Simulation summary

compound, case, functional, remark, binding energy (positive if bound) relative to 2 separate atoms of interstitial H 4.1 Å into the amorphous SiO2 (Fermi level at the VBM of 4H-SiC) [eV]
an O vacancy with added 2 H near the interface of SiO2 on the polar faces of 4H-SiC, "3.1 Å into the amorphous SiO2 from interface 1, the Si face, (0001), of 4H-SiC against SiO2", DFT-HSE06, one site in one model; not checked against measurements, 0.62